At the HSE12s level, the (110) facet of pyrite-type PbO₂ [Pa-3] (film thickness 5.7 Å) shows an ionization energy of 7.6 eV.
At the HSE06 level, the (001) surface of Ag4SiO4 [P42/n] (7.0 Å film) shows an ionization energy of 7.0 eV.
According to r2SCAN, the (11-20) facet of Ba2 Sn1 Te3 [P-3m1] (film thickness 11.9 Å) has an ionization energy of 3.9 eV.
According to HSE06, the (010) facet of Al1 B1 N2 [Pc] (film thickness 11.3 Å) has an ionization energy of 5.6 eV.
According to PBEsol, the (100) facet of Cd1 Ge1 K2 Se4 [I-4] (film thickness 3.8 Å) has an ionization energy of 5.0 eV.
According to r2SCAN, the (010) facet of Sn5 Sr1 Te6 [C2/m] (film thickness 13.5 Å) has an ionization energy of 4.9 eV.
At the HSE06 level, the (100) facet of As1 Ca1 K1 [P4/nmm] (film thickness 5.1 Å) shows an ionization energy of 2.8 eV.
At the HSEsol level, neutral antisite Se on the Sn sublattice in a sheet of Pd1 Se4 Sn1 (36-site supercell) shows an ionization energy of 6.3 eV.
According to HSE06, the (100) facet of Cu2 Ge1 Se3 [Cmc2₁] (film thickness 11.7 Å) has an ionization energy of 5.4 eV.
According to r2SCAN, the (010) facet of Ba3 Mo1 O6 [C2/m] (film thickness 6.0 Å) has an ionization energy of 4.3 eV.
At the r2SCAN level, the (010) surface of BaSnS3 [Pnma] (5.9 Å film) shows an ionization energy of 5.8 eV.
According to PBEsol, the (100) facet of O4 Pb3 [Pbam] (film thickness 6.8 Å) has an ionization energy of 6.2 eV.
According to r2SCAN, the (010) facet of monoclinic GdNbO₄ (film thickness 5.5 Å) has an ionization energy of 7.3 eV.
At the HISS level, the (11-20) facet of Ca1 Hg1 O2 [P6₃/mmc] (film thickness 3.6 Å) shows an ionization energy of 7.0 eV.
According to r2SCAN+rVV10, the (001) facet of Pb2 S1 Se1 [I4₁/amd] (film thickness 9.0 Å) has an ionization energy of 4.5 eV.
According to LDA, the (10-11) surface of MgAgCl3 [R-3] (10.7 Å film) has an ionization energy of 7.2 eV.
At the LDA level, the (11-20) facet of Hf1 Ni2 Si2 Ti1 [R3m] (film thickness 4.0 Å) shows an ionization energy of 4.2 eV.
At the r2SCAN level, Y substituting for In in a sheet of InCl3 (1 in 8) shows an ionization energy of 8.6 eV.
At the HISS level, the (010) surface of Tl2PdClBr3 [Amm2] (10.1 Å film) shows an ionization energy of 6.3 eV.
According to PBEsol, a freestanding sheet of Cl6 Hf1 Li2 [R-3] (3 monolayers) has an ionization energy of 8.1 eV.
At the HSE06 level, the (11-20) facet of Ga1 Na1 Si1 [P6₃/mmc] (film thickness 4.1 Å) shows an ionization energy of 3.5 eV.
According to LDA, a freestanding sheet of In1 Si1 Te3 [C2/m] (2 monolayers) has an ionization energy of 5.4 eV.
According to r2SCAN, the (110) surface of Tl2Pd3Se4 [Fmmm] (10.8 Å film) has an ionization energy of 5.0 eV.
At the PBEsol level, the (11-20) facet of C2 Si1 Ti1 [P3m1] (film thickness 4.9 Å) shows an ionization energy of 4.3 eV.
At the WC level, the (100) facet of Se2 Te1 Y2 [Immm] (film thickness 8.4 Å) shows an ionization energy of 4.7 eV.
According to r2SCAN, the (010) facet of Hg1 Na1 Se1 [C2/m] (film thickness 10.7 Å) has an ionization energy of 5.1 eV.
According to PBEsol, the (100) facet of Ba2 O5 Rb1 Ta1 [Immm] (film thickness 8.1 Å) has an ionization energy of 3.5 eV.
At the HISS+SOC level, the (100) surface of perovskite SrHfS3 [Pnma] (3.5 Å film) shows an ionization energy of 6.0 eV.
At the r2SCAN+D3(BJ) level, the (11-20) facet of As1 Be1 H1 Sr1 [P3m1] (film thickness 9.9 Å) shows an ionization energy of 4.2 eV.
According to LDA, a freestanding sheet of Hf1 S8 Zr3 has an ionization energy of 6.6 eV.
According to PBEsol, the (110) facet of Br4 Cl2 Hf1 In2 [C2/m] (film thickness 11.7 Å) has an ionization energy of 6.1 eV.
At the MS0 level, a freestanding sheet of I6 Mn2 Pb1 [C2/m] (1L) shows an ionization energy of 6.1 eV.